Calculated properties

formula & space group & case & method & remark & formation energy [eV] \\
\hline
WMnPd14 & P4/mmm & neutral W-on-Pd antisite (site 4 of 5), 32-atom cell, from the pure elements & PBEsol & - & 0.05 \\
Ag1 As4 Ca2 Pd3 & P-4m2 & neutral antisite As on the Ag sublattice (As(Ag)), 40-atom cell, from the pure elements & PET-OMat-S (machine-learned potential) & - & 0.76 \\
Pd3AuTe8 & C2/m & neutral Te-on-Pd antisite (site 1 of 2), 36-atom cell, from the pure elements & PBEsol & - & 1.55 \\
Hf1 N5 Ti3 V1 & Cm & neutral O interstitial (O(i)), 30-atom cell, from the pure elements & HSE06 & doubtful: it includes the strain energy of another functional's geometry & 1.20 \\
Ba1 La1 O6 Ti2 & P4/mmm & neutral Ti monovacancy (V(Ti)), 30-atom cell, from the pure elements & PBEsol & - & 6.64 \\
Cu2 Mo1 Pt9 & P4/mmm & neutral Pt monovacancy (V(Pt)) (site 3 of 4), 48-atom cell, from the pure elements & r2SCAN+D3(BJ) & - & 1.74 \\
CuZn2GaSe4 & R3m & neutral Zn vacancy (site 1 of 2), 32-atom cell, from the pure elements & PBEsol & - & 1.70 \\
Mo3 Se7 Te1 Ti1 & P1 & neutral O interstitial (O(i)), 24-atom cell, from the pure elements & HSE06 & doubtful: it includes the strain energy of another functional's geometry & -1.10 \\
I2 La2 Pb1 & R-3m & neutral Pb monovacancy (V(Pb)), 35-atom cell, from the pure elements & r2SCAN+D3(BJ) & - & 3.19 \\
Al1 In1 Li2 Se4 & I-42m & neutral Li monovacancy (V(Li)), 40-atom cell, from the pure elements & PET-OMat-S (machine-learned potential) & - & 2.71 \\
Al4 As3 Ga2 Sb3 & P3m1 & neutral As monovacancy (V(As)) (next to 4 Al), 48-atom cell, from the pure elements & MACE-MPA-0+D3(BJ) (machine-learned potential) & - & 3.02 \\
Mg1 Pt6 Sn1 & P4/mmm & neutral Sn monovacancy (V(Sn)), 32-atom cell, from the pure elements & r²SCAN & - & 2.60 \\
Al2 Ti1 & P6_3/mmc & neutral Al monovacancy (V(Al)) (site 2 of 2), 36-atom cell, Ti-rich & MACE-MPA-0 (machine-learned potential) & - & 0.41 \\
C1 Hf1 Te1 Zr1 & P6_3mc & neutral interstitial C (C(i)), 32-atom cell, from the pure elements & PBEsol & - & 2.25 \\
C7 Ge1 Si8 & Pmm2 & neutral Si monovacancy (V(Si)) (site 4 of 6), 32-atom cell, from the pure elements & AM05 & doubtful: it includes the strain energy of another functional's geometry & 6.16 \\
Si1 Ta1 Zr1 & P4/nmm & neutral Zr monovacancy (V(Zr)), 24-atom cell, from the pure elements & PET-OMat-S (machine-learned potential) & - & 4.44 \\